Calculations on SnHgRb2Te4 (space group I-42m) with r2SCAN+SOC (remark: The undoped crystal's own electrons and holes change the coefficient by 10 μV/K or more up to 10¹⁸ per cm³ at 600 K and up to 10¹⁹ at 900 K, and the second set's often at heavier doping and lower temperature too. Those values, of which some even have their sign reversed, hang on the gap, and on giving electrons and holes the same relaxation time. r2SCAN usually makes a gap too narrow. HSE06 gives these bands a gap of 1.00 eV) yield a Seebeck coefficient S (undoped, DOS scattering, 300 K) of -970 μV K⁻¹, a Seebeck coefficient S (undoped, DOS scattering, 600 K) of -535 μV K⁻¹ and a Seebeck coefficient S (undoped, DOS scattering, 900 K) of -368 μV K⁻¹.
Calculations on ZnHg2Te3 (space group Cc) with r2SCAN+SOC (remark: The undoped crystal's own electrons and holes change the coefficient by 10 μV/K or more up to 10¹⁹ per cm³ at 300 K, up to 10¹⁹ at 600 K and up to 10²⁰ at 900 K, and the second set's often at heavier doping and lower temperature too. Those values, of which some even have their sign reversed, hang on the gap, and on giving electrons and holes the same relaxation time. r2SCAN usually makes a gap too narrow. HSE06 gives these bands a gap of 0.38 eV) yield a Seebeck coefficient S (undoped, DOS scattering, 300 K) of -24 μV K⁻¹, a Seebeck coefficient S (undoped, DOS scattering, 600 K) of -7 μV K⁻¹ and a Seebeck coefficient S (undoped, DOS scattering, 900 K) of -10 μV K⁻¹.
Calculations on AuAg5F6 (space group C2/m) with r2SCAN+SOC (remark: The undoped crystal's own electrons and holes change the coefficient by 10 μV/K or more up to 10¹⁸ per cm³ at 600 K and up to 10²⁰ at 900 K, and the second set's often at heavier doping and lower temperature too. Those values, of which some even have their sign reversed, hang on the gap, and on giving electrons and holes the same relaxation time. r2SCAN usually makes a gap too narrow. HSE06 gives these bands a gap of 1.76 eV) yield a Seebeck coefficient S (undoped, DOS scattering, 600 K) of -593 μV K⁻¹ and a Seebeck coefficient S (undoped, DOS scattering, 900 K) of -439 μV K⁻¹.
Calculations on SnInSbSe (space group R3m) with HSE06+SOC yield a Seebeck coefficient S (undoped, DOS scattering, 300 K) of -92 μV K⁻¹, a Seebeck coefficient S (undoped, DOS scattering, 600 K) of -70 μV K⁻¹ and a Seebeck coefficient S (undoped, DOS scattering, 900 K) of -56 μV K⁻¹.